We ran SevenNet-0 (machine-learned potential) on a sheet of W3Se4S2 (remark: doubtful: the cell and its end members may not have kept one structure) and found that its alloy formation energy referenced to the corresponding WS2 and WSe2 sheets is 0.708 meV per atom.